## distrontium cerium oxide (Sr2CeO4) in Pbam, #55, (100) facet, t_film = 6.1 Å
SevenNet-0 (machine-learned potential) results
surface energy γ: 0.98 J m-2

## InPd3Nb12 in Pmmm, #47, neutral niobium monovacancy (V_Nb) (site 4 of 5), 32-atom supercell, referenced to the pure elements
PBEsol results
energy of formation: 2.45 eV

## RhSc6As2 in P31m, #157, scandium-site titanium (Ti_Sc) (12-fold site), 1 out of 18
HISS results
DOS within ~0.4 eV of EF: 0.542 states/eV per atom

## Co2FeGe2 in Pmma, #51
AM05+SOC results
DOS within ~0.4 eV of EF: 0.905 states/eV per atom
largest local magnetic moment (spin contribution): 2.177 μB
maximum magnitude of the site-projected orbital moment: 0.049 μB